Computed values

crystal; symmetry; functional; result
V3Cr2W3; Fmmm; r²SCAN; "density 12.12 g/cm³; mean distance to the nearest neighbour 2.603 Å; lattice constant a 6.070 Å; lattice constant b 8.459 Å; lattice constant c 8.630 Å; mean distance from W to its 8 nearest neighbours 2.620 Å"
ordered Na0.5Li0.5O; Cmmm, No. 65; HSE06; "density 2.058 g/cm³; mean distance to the nearest neighbour 1.768 Å; mean distance from Li to its 4 nearest neighbours 1.954 Å; mean distance from Na to its 4 nearest neighbours 2.240 Å"
Bi4S3O3; Cc, No. 9; PBEsol; "density 6.973 g/cm³; mean distance to the nearest neighbour 2.305 Å; lattice constant a 9.315 Å; lattice constant b 16.68 Å; lattice constant c 6.012 Å; β of the conventional cell 92.19 °"
CsRb2In9; I-4m2, No. 119; PBEsol; "density 5.376 g/cm³; mean distance to the nearest neighbour 3.139 Å; lattice constant a 7.030 Å; lattice constant c 16.72 Å; mean distance from Cs to its 16 nearest neighbours 4.108 Å; mean distance from Rb to its 16 nearest neighbours 4.147 Å"